First-principles data

* cleavage of the germanium–hydrogen bond by aqueous F⁻ in germanium modeled as a GeH(GeH₃)₂–H cluster, 3 further explicit waters, etchant at 1 mol/L, direct path with no adduct: ωB97M-V/SMD//B3LYP-D4 (remark: this method missed its lab check; the change with temperature is unreliable; ωB97M-V's barriers for Ge and SiGe are far above those from measured etch rates) Gibbs energy barrier at 80 °C (largest rise from the reactants or any minimum reached first) 186.0 kJ/mol, log10 of the Eyring rate per bond in s⁻¹ (80 °C, 1 mol/L of etchant) -14.7
* aqueous cleavage of the Si-B bond of SiH2(OH)-BH3⁻ (a cluster model of boron-doped silicon) by HF, 3 further explicit waters, etchant at 1 mol/L, direct path with no adduct: ωB97M-V/SMD//B3LYP-D4 (remark: this method missed its lab check; the change with temperature is unreliable) Gibbs energy barrier at 80 °C (largest rise from the reactants or any minimum reached first) 88.6 kJ/mol, log10 of the Eyring rate per bond in s⁻¹ (80 °C, 1 mol/L of etchant) -0.2
* Ge-Ge bond breaking by HF in aqueous germanium etching (cluster model GeH(GeH₃)F-GeH₃), 3 further explicit waters, etchant at 1 mol/L, associative path: ωB97M-V/SMD//B3LYP-D4 (remark: this method missed its lab check; the change with temperature is unreliable; ωB97M-V's barriers for Ge and SiGe are far above those from measured etch rates) Gibbs energy barrier at 80 °C (largest rise from the reactants or any minimum reached first) 153.7 kJ/mol, log10 of the Eyring rate per bond in s⁻¹ (80 °C, 1 mol/L of etchant) -9.9
* aqueous cleavage of the Zn-O bond of Zn(OH)(H2O)2-OIn(OH)2(H2O) (a cluster model of an oxide of In, Ga, Zn or Sn, such as IGZO or ITO) by acid hydrolysis with H3O⁺, 3 further explicit waters, etchant at 1 mol/L, hydrolysis: ωB97M-V/SMD//B3LYP-D4 (remark: this method missed its lab check; the change with temperature is unreliable; the metal has fewer neighbors than in many solids, so may react far more easily than its film; the metal may hold too few waters; ωB97M-V's barriers on metals are below measured ones; forms with a further bridge, which can be much lower, were left out) Gibbs energy barrier at 80 °C (largest rise from the reactants or any minimum reached first) 33.3 kJ/mol, log10 of the Eyring rate per bond in s⁻¹ (80 °C, 1 mol/L of etchant) 7.9, Gibbs energy barrier at 160 °C (largest rise from the reactants or any minimum reached first) 35.4 kJ/mol, log10 of the Eyring rate per bond in s⁻¹ (160 °C, 1 mol/L of etchant) 8.7